According to r2SCAN on r2SCAN+rVV10 geometries, a C atom (in C2H6Al; bonded to 3 H and Al) of reacted AlMe3 (split into C2H6Al (on Ni and Si) and CH3 (on Si)) on bare NiSi (010) substrate (Pnma axes, b < a, c) (0.89 nm⁻² coverage) (remark: the thin slab distorts; the surface is metastable, as it has a lower form; other products may be lower) has a Bader charge of C (ground state) of -0.74 e, a Bader charge of C (with the core hole, counting its charge) of -1.35 e and an adsorbate's gain of Bader electrons with the core hole (which overstates the charge transfer) of 0.49.
According to transition-state theory on optB88-vdW//r2SCAN+rVV10, the reaction O-H* + Ru(EtCp)(NC4H4) → O-Ru(EtCp)* + pyrrole (Ru(EtCp)(NC4H4) = (ethylcyclopentadienyl)(pyrrolyl)ruthenium) at a full inhibitor layer of bis(dimethylamino)dimethylsilane (bound by SiMe2(NMe2)2 + H* → SiC4H12N* + C2H7N; 0.7 per nm²) on methylated a-SiO$_{2}$ (SiOCH model) with 2.8 Si-CH$_{3}$ and 1.4 OH per nm² (at a gas pressure of 10 Pa, in a 1.45 nm² simulation cell) (remark: not checked against measurements; from a constrained structure, not a true saddle; one patch of a glass that a learned potential made; the slab may have a lower form; the true top may be higher; with estimated vibrations) has a Arrhenius activation energy of the reaction from the adsorbed state (250 °C) of 1.10 eV, a log10 of the rate constant of the reaction from the adsorbed state in s⁻¹ (250 °C) of 1.2, a log10 of the reverse rate constant in s⁻¹ (250 °C) of 11.3 and a log10 of the reaction probability per collision (250 °C) of -10.4.
According to LAK on r2SCAN geometries, an O atom (bonded to 1 In, 1 Ga and 1 Zn; to 1 In, 1 Ga and 2 Zn without the defect; 3.10 Å from the defect) at an O vacancy holding one H (charge -1; as H on metal; the missing O was bonded to 1 In and 2 Zn; nearest metals Zn at 1.2 Å, In at 1.9 Å, Zn at 2.1 Å, Ga at 3.1 Å and Zn at 3.7 Å) in low-density amorphous structure of InGaZnO$_{4}$ at 5.53 grams per cubic centimetre (remark: such values missed their lab check; a learned potential made the glass; metals trap two of the electrons, and in HSE06 such forms are almost never as stable as charge +1; includes a lasting rearrangement of the glass) has a quadrupole coupling C_Q of ¹⁷O of 3.72 MHz.
According to r2SCAN ΔSCF on r2SCAN+rVV10 geometries, an N atom (bonded to 2 C and Si, and to Ru of the surface) of intact adsorbed SiMe3(NEt2) on bare Ru(0001) (coverage 0.99 per nm²) (remark: not checked against measurements) has a core-level N 1s binding-energy shift (relative to N bonded to 2 C and Si in gaseous SiMe3(NEt2), after adding the adsorbate-free surface's work function) of 0.75 eV, an initial-state part of the N 1s shift (relative to N bonded to 2 C and Si in gaseous SiMe3(NEt2), after adding the adsorbate-free surface's work function) of 3.17 eV and a final-state (screening) part of the N 1s shift (relative to N bonded to 2 C and Si in gaseous SiMe3(NEt2), after adding the adsorbate-free surface's work function) of -2.42 eV.
According to r2SCAN+rVV10 on rescaled r2SCAN geometries, the bound P–vacancy pair, with the vacancy on the Ti site, in tetragonal titanium aluminide (space group P4/mmm, #123) (7 Ti and 5 Al neighbouring P, after migration of one Al from its own sublattice to that of Ti, energy to create the vacancy included, P supplied by P2 gas, Ti removed to a pure Ti reservoir) (remark: not checked against measurements; run without spin, though r2SCAN would give the crystal moments) has a solution energy (without zero-point energy) of -1.54 eV and a solution energy (with zero-point energy from r2SCAN) of -1.52 eV.
At the scalar-relativistic r2SCAN level, the isolated neutral Co–Lu diatomic system (lowest state found, E$_{int}$/V$_{nn}$, with V$_{nn}$ the nuclear repulsion energy) (remark: not checked against measurements; r2SCAN's free Co atom has a configuration that isn't the lowest in CCSD(T)) shows a screening function (1 Å apart) of 0.00433, a screening function (1.1 Å apart) of 0.00277, a screening function (1.2 Å apart) of 0.00173, a screening function (1.3 Å apart) of 0.00103, a screening function (1.4 Å apart) of 0.000564 and a screening function (1.5 Å apart) of 0.000264.
At the rev-vdW-DF2//r2SCAN+rVV10 level, the reaction O-AlMe2* + H2O2 → O-AlMe(OMe)* + H2O (oxidant's insertion; following O-H* + AlMe3 → O-AlMe2* + CH4; the grafted Al is bonded to one O and one OH of the surface) on hydroxylated α-Al2O3(0001), with 15.3 bridging OH per nm² (1.37 nm² cell) (remark: not checked against measurements) shows an activation barrier (from the adsorbed state) of 0.20 eV, a transition-state energy (relative to the separated reactants) of -0.51 eV, a reverse barrier (from the adsorbed products) of 4.08 eV and an overall barrier (largest rise from any state to a later one, desorption included) of 0.72 eV.
According to r2SCAN+rVV10, the reaction Al-N + H2O → Al-OH + H-N of one molecule with one Al-N bond in amorphous phase of AlN (at one 1.86 Å bond picked for a low product, with the attacked Al bonded to 4 N, and the leaving N to 4 Al at angles of 94°, 101° and 139° to the bond) (remark: this method missed its lab check on reaction energies; a learned potential made the glass; other bonds change too; the search is unsure in glasses with a metal; the molecule falls apart with no barrier; the attacked bond doesn't fully break) has a reaction energy (from the free gas and the empty glass, negative if favourable) of -2.32 eV.
According to HSE06 on r2SCAN geometries, an O atom (bonded to 1 In, 1 Ga and 1 Zn; 2.85 Å from the defect) at interstitial H (charge -1; as H on metal; nearest metals Ga at 1.6 Å, Zn at 2.1 Å, Zn at 3.0 Å, In at 3.2 Å and Zn at 3.3 Å) in amorphous indium gallium zinc oxide with an atomic ratio of In:Ga:Zn = 1:1:2 (remark: such values missed their lab check; a learned potential made the glass; usually not the lowest form at this charge; includes a lasting rearrangement of the glass) has a quadrupole coupling C_Q of ¹⁷O of 4.64 MHz.
According to RPBE, Ir_3 cluster on clean Si-Co-Si-trilayer-terminated CoSi$_{2}$(111) (putative ground state, reactive adsorption included) (remark: the same calculation in r2SCAN+rVV10 missed its lab check; it reacts with the surface, and a lower structure may well be missing) has a binding energy per atom against isolated adatoms (positive if bound) of -0.11 eV, an energy per atom relative to the bulk metal of -0.30 eV and a binding energy per atom against free atoms (positive if bound) of 6.83 eV.
According to RPBE on rescaled r2SCAN geometries, the Ti_Cu–P_Cu defect pair in cubic copper (space group Fm$\bar{3}$m, #225) (108-atom host supercell) (remark: the same calculation in r2SCAN missed its lab check on indium's pairs in Cu and Ag) has a binding energy (of the most stable configuration found, positive if they attract) of 0.320 eV.
At the DFT-LDA level, perovskite CaTiO$_{3}$ with 5 Ti replaced by Zr in a supercell of 8 formula units (one quasi-random atomic arrangement, lattice vectors frozen at their stress-free values, symmetry P1, pseudo-cubic axes a, b, c from shortest to longest, one domain at 0 K) (remark: the same calculation in r2SCAN+rVV10 missed its lab check; the cell is polar, so this may be a frozen ferroelectric's response; r2SCAN+rVV10 overestimates undoped CaTiO3's permittivity) shows a mean static permittivity of 43.5, a static permittivity along a of 53.1, a static permittivity along b of 41.9 and a static permittivity along c of 35.4.
According to HSE, Nb on Zr's site in monoclinic ZrO2 (space group P21/c) (in its lowest form at each charge) (remark: not checked against measurements) has a change in formation energy at a hydrostatic volume change of -1.5% (charge +1, Fermi level at the valence band top) of -83 meV, a change in formation energy at a hydrostatic volume change of +1.5% (charge +1, Fermi level at the valence band top) of 64 meV, a change in formation energy at -2% biaxial strain in the (001) plane (charge +1, Fermi level at the valence band top) of -284 meV, a change in formation energy at +2% biaxial strain in the (001) plane (charge +1, Fermi level at the valence band top) of 182 meV, a change in formation energy at -1% strain under uniaxial stress along [100] (charge +1, Fermi level at the valence band top) of -60 meV and a change in formation energy at +1% strain under uniaxial stress along [100] (charge +1, Fermi level at the valence band top) of 58 meV.
According to transition-state theory on HSE06-D3(BJ)//r2SCAN+rVV10, the reaction BuPO3H2 → O2P(OH)Bu* + H* (by O-H scission; BuPO3H2 = butylphosphonic acid) on a-HfO$_{2}$ with an OH site density of 6.7 sites/nm² (at a gas pressure of 10 Pa, in a 1.19 nm² simulation cell) (remark: r2SCAN+rVV10 missed its lab check on sticking probabilities; a lower path may exist; one patch of a glass that a learned potential made; the product can fall back, so it assumes a further step that takes 1 s; with estimated vibrations) has a log10 of the net rate per site in s⁻¹, ignoring competing reactions (150 °C) of -0.8, a log10 of the net rate per site in s⁻¹, ignoring competing reactions (250 °C) of -0.9, a log10 of the net rate per site in s⁻¹, ignoring competing reactions (350 °C) of -1.0 and a log10 of the net rate per site in s⁻¹, ignoring competing reactions (450 °C) of -1.6.
At the HSE06-D3(BJ)//r2SCAN+rVV10 level, the reaction SiHCl3(g) → SiHCl2* + Cl* (dissociative adsorption) at the two atoms of one dimer (bare Si and bare Si) on otherwise H-covered Si0.25Ge0.75(001)-2×1, strained to the lattice of Si (−3.0%) (2.36 nm² cell) (remark: not checked against measurements; one random arrangement of the alloy) shows an adsorption energy before reaction (negative if bound) of -0.60 eV and a reaction energy (from the separated reactants to the product) of -2.65 eV.
At the transition-state theory on rev-vdW-DF2//r2SCAN+rVV10 level, the reaction ZrCl4 → ZrCl3* + Cl* at a full inhibitor layer of aniline (bound by aniline → C6H6N* + ½ H2; 2.0 per nm²), less one molecule per cell, on bare W(110) (1.48 nm² cell, gas at 10 Pa) (remark: not checked against measurements; with estimated vibrations) shows a Arrhenius activation energy of the reaction from the adsorbed state (250 °C) of 0.29 eV, a log10 of the rate constant of the reaction from the adsorbed state in s⁻¹ (250 °C) of 10.3, a log10 of the reverse rate constant in s⁻¹ (250 °C) of 12.7 and a log10 of the forward rate per site in s⁻¹, ignoring the reverse reaction (250 °C) of 4.2.
According to GGA-PBEsol, monoclinic ZrO$_{2}$ of space group P21/c doped with Al (12.5% of cation sites) and Ti (6.25% of cation sites), compensated by vacancies on 3.12% of O sites (stress-free, Zr$_{26}$Al$_{4}$Ti$_{2}$O$_{62}$ SQS supercell, one configuration) (remark: not checked against measurements) has an energy relative to the polar Pca21 phase of -58.6 meV per formula unit.
According to scalar-relativistic ωB97M-V, a neutral Hg atom interacting with a second neutral Hg atom in vacuum (lowest state found, impact parameter b = 0, vs. E$_{cm}$) (remark: not checked against measurements) has a distance of closest approach (at 1000 eV) of 0.804 Å and a distance of closest approach (at 3000 eV) of 0.603 Å.
At the r2SCAN-D4/SMD//B3LYP-D4 level, the aqueous-phase reaction between H$_{2}$O$_{2}$ and SiH$_{2}$(GeH$_{3}$)$_{2}$ forming SiH$_{2}$(OOH)(GeH$_{3}$) and GeH$_{4}$ (purely implicit solvation in pure water, undissociated molecules at 1 M) (remark: checked against only a few measurements) shows a Gibbs energy of reaction at 25 °C of -40.9 kJ/mol.
At the r2SCAN (VASP) level, Al substituting for Si at an intrinsic stacking fault (ISF) on (111) in cubic silicon (space group Fd$\bar{3}$m, #227) (q = 0, including its carrier, as in heavily doped material) shows a Bader charge of Al (on the site nearest the fault plane) of 1.9 e, a shortest Al-Si distance (on the site nearest the fault plane) of 2.423 Å, a displacement of Al off its site (on the site nearest the fault plane) of 0.01 Å, a Bader charge of Al (far from the fault) of 1.9 e, a shortest Al-Si distance (far from the fault) of 2.411 Å and a displacement of Al off its site (far from the fault) of 0.00 Å.
According to GGA-PBEsol, C replacing Si at the coherent interface between C54-TiSi$_{2}$(001) and O-terminated α-quartz SiO$_{2}$(0001) (one solute atom per 0.59 nm², matched at 1:1 surface cells, rotated by 0.1°, SiO$_{2}$ strained by -2.9% and -3.4%, with a the shortest axis and c the longest) (remark: the same calculation in r2SCAN missed its lab check; an idealized interface, with no sites tried inside the SiO2; the conductor would break within itself first; the fracture surfaces are metastable; the bare oxygen-rich face may have a lower form) has a Rice-Wang change in the work of separation per solute atom (negative if embrittling) (solute on the TiSi2 fracture surface) of -0.43 eV.
According to r²SCAN, Na on Ge's site in diamond-cubic Ge (space group Fd-3m) has a distance from the Na atom to its nearest neighbour, Ge (charge -1) of 2.70 Å, a displacement of the Na atom from the lattice site (charge -1) of 1.34 Å, a distance from the Na atom to its nearest neighbour, Ge (charge -3) of 2.71 Å and a displacement of the Na atom from the lattice site (charge -3) of 1.28 Å.
According to r2SCAN ΔSCF on r2SCAN+rVV10 geometries, an O atom (in CO; bonded to C) of reacted Co(CO)3(NO) (split into C2CoNO3 (on Al and Ru) and CO (on Ru)) on clean RuAl(110) (1.00 nm⁻² coverage) (remark: not checked against measurements; other products may be lower) has a core-level O 1s binding-energy shift (relative to O bonded to C in gaseous Co(CO)3(NO), after adding the adsorbate-free surface's work function) of -3.64 eV, an initial-state part of the O 1s shift (relative to O bonded to C in gaseous Co(CO)3(NO), after adding the adsorbate-free surface's work function) of -1.03 eV and a final-state (screening) part of the O 1s shift (relative to O bonded to C in gaseous Co(CO)3(NO), after adding the adsorbate-free surface's work function) of -2.61 eV.
According to ωB97M-V//r2SCAN+rVV10, the reaction O-H* + SiMe3(NMe2) → O-SiMe3* + HNMe2 (first ligand exchange) on hydroxylated hexagonal La2O3(0001), with 10.0 OH per nm² (1.20 nm² cell) (remark: r2SCAN+rVV10 missed its lab check on barriers; a higher saddle may lie on the way) has an activation barrier (from the adsorbed state) of 1.09 eV, a transition-state energy (relative to the separated reactants) of 0.30 eV, a reverse barrier (from the adsorbed products) of 2.07 eV and an overall barrier (largest rise from any state to a later one, desorption included) of 1.09 eV.